[DFT (r2SCAN)] rock salt zirconium nitride in Fm-3m, spin-orbit: if heavy: ω_log (r2SCAN, with any SOC correction) = 29.4 meV, r2SCAN London penetration depth λ_L in the clean limit, including any SOC correction = 30 nm, r2SCAN superconducting coherence length in the clean limit, including any spin-orbit correction = 56 nm, relative spread of the superconducting gap over the Fermi surface (r2SCAN, with any SOC correction) = 46 %, λ × mean-squared phonon energy from r2SCAN (SOC correction included, if any) = 1221 meV²
[DFT (r2SCAN)] antiperovskite InLa3O in Pm-3m, spin-orbit: if heavy: ω_log (r2SCAN, with any SOC correction) = 13.1 meV, λ × mean-squared phonon energy from r2SCAN (SOC correction included, if any) = 102 meV²
[DFT (r2SCAN)] TiNbB in Cmcm, spin-orbit: if heavy: ω_log (r2SCAN, with any SOC correction) = 19.2 meV, r2SCAN London penetration depth λ_L in the clean limit, including any SOC correction = 49 nm, r2SCAN superconducting coherence length in the clean limit, including any spin-orbit correction = 31 nm, relative spread of the superconducting gap over the Fermi surface (r2SCAN, with any SOC correction) = 43 %, λ × mean-squared phonon energy from r2SCAN (SOC correction included, if any) = 570 meV², pair-breaking current density in the absence of defects = 131.9 MA/cm²
[DFT (r2SCAN)] InTi2N MAX phase, spin-orbit: if heavy: ω_log (r2SCAN, with any SOC correction) = 27.7 meV, r2SCAN London penetration depth λ_L in the clean limit, including any SOC correction = 70 nm, r2SCAN superconducting coherence length in the clean limit, including any spin-orbit correction = 310 nm, relative spread of the superconducting gap over the Fermi surface (r2SCAN, with any SOC correction) = 118 %, λ × mean-squared phonon energy from r2SCAN (SOC correction included, if any) = 542 meV²
[DFT (r2SCAN)] monoclinic TiScN2 in C2/m, spin-orbit: if heavy: ω_log (r2SCAN, with any SOC correction) = 39.0 meV, r2SCAN London penetration depth λ_L in the clean limit, including any SOC correction = 46 nm, r2SCAN superconducting coherence length in the clean limit, including any spin-orbit correction = 442 nm, relative spread of the superconducting gap over the Fermi surface (r2SCAN, with any SOC correction) = 88 %, λ × mean-squared phonon energy from r2SCAN (SOC correction included, if any) = 943 meV²
[DFT (r2SCAN)] Sc2RuIn in Fm-3m, spin-orbit: if heavy: ω_log (r2SCAN, with any SOC correction) = 11.7 meV, λ × mean-squared phonon energy from r2SCAN (SOC correction included, if any) = 96 meV²
[DFT (r2SCAN)] rhombohedral Sc4GeS3 in R-3m, spin-orbit: if heavy: ω_log (r2SCAN, with any SOC correction) = 18.4 meV, r2SCAN London penetration depth λ_L in the clean limit, including any SOC correction = 65 nm, intrinsic coherence length ξ_0 = 317 nm, relative spread of the superconducting gap over the Fermi surface (r2SCAN, with any SOC correction) = 95 %, λ × mean-squared phonon energy from r2SCAN (SOC correction included, if any) = 251 meV²
[DFT (r2SCAN)] hcp cadmium, spin-orbit: if heavy: ω_log (r2SCAN, with any SOC correction) = 3.6 meV, r2SCAN London penetration depth λ_L in the clean limit, including any SOC correction = 35 nm, r2SCAN superconducting coherence length in the clean limit, including any spin-orbit correction = 423 nm, relative spread of the superconducting gap over the Fermi surface (r2SCAN, with any SOC correction) = 70 %, λ × mean-squared phonon energy from r2SCAN (SOC correction included, if any) = 31 meV²
[DFT (r2SCAN)] orthorhombic Ti4BN2 in Cmcm, spin-orbit: if heavy: ω_log (r2SCAN, with any SOC correction) = 31.2 meV, r2SCAN London penetration depth λ_L in the clean limit, including any SOC correction = 83 nm, r2SCAN superconducting coherence length in the clean limit, including any spin-orbit correction = 413 nm, relative spread of the superconducting gap over the Fermi surface (r2SCAN, with any SOC correction) = 116 %, λ × mean-squared phonon energy from r2SCAN (SOC correction included, if any) = 693 meV², pair-breaking current density in the absence of defects = 3.54 MA/cm²
[DFT (r2SCAN)] Sc3AsS2 in C2/m, spin-orbit: if heavy: ω_log (r2SCAN, with any SOC correction) = 21.4 meV, r2SCAN London penetration depth λ_L in the clean limit, including any SOC correction = 47 nm, r2SCAN superconducting coherence length in the clean limit, including any spin-orbit correction = 893 nm, λ × mean-squared phonon energy from r2SCAN (SOC correction included, if any) = 244 meV², thermodynamic critical field H_c at 0 K = 6 mT
[DFT (r2SCAN)] monoclinic Sc3GeS2 in C2/m, spin-orbit: if heavy: ω_log (r2SCAN, with any SOC correction) = 25.1 meV, λ × mean-squared phonon energy from r2SCAN (SOC correction included, if any) = 184 meV², thermodynamic critical field H_c at 0 K = 0 mT
[DFT (r2SCAN)] rock salt scandium monosulfide, spin-orbit: if heavy: ω_log (r2SCAN, with any SOC correction) = 16.2 meV, r2SCAN London penetration depth λ_L in the clean limit, including any SOC correction = 40 nm, intrinsic coherence length ξ_0 = 66 nm, relative spread of the superconducting gap over the Fermi surface (r2SCAN, with any SOC correction) = 54 %, λ × mean-squared phonon energy from r2SCAN (SOC correction included, if any) = 324 meV²
[DFT (r2SCAN)] NaSc2S3 in P-3m1, spin-orbit: if heavy: ω_log (r2SCAN, with any SOC correction) = 21.9 meV, r2SCAN London penetration depth λ_L in the clean limit, including any SOC correction = 74 nm, r2SCAN superconducting coherence length in the clean limit, including any spin-orbit correction = 3032 nm, λ × mean-squared phonon energy from r2SCAN (SOC correction included, if any) = 216 meV²
[DFT (r2SCAN)] rhombohedral Zn3Ni2Ti3 in R-3m, spin-orbit: if heavy: ω_log (r2SCAN, with any SOC correction) = 14.7 meV, λ × mean-squared phonon energy from r2SCAN (SOC correction included, if any) = 113 meV²
[DFT (r2SCAN)] Ti2ZnN in P63/mmc, spin-orbit: if heavy: ω_log (r2SCAN, with any SOC correction) = 18.0 meV, r2SCAN London penetration depth λ_L in the clean limit, including any SOC correction = 65 nm, r2SCAN superconducting coherence length in the clean limit, including any spin-orbit correction = 484 nm, relative spread of the superconducting gap over the Fermi surface (r2SCAN, with any SOC correction) = 224 %, λ × mean-squared phonon energy from r2SCAN (SOC correction included, if any) = 412 meV²
[DFT (r2SCAN)] Y2Ge in Cmcm, spin-orbit: if heavy: ω_log (r2SCAN, with any SOC correction) = 11.9 meV, λ × mean-squared phonon energy from r2SCAN (SOC correction included, if any) = 32 meV²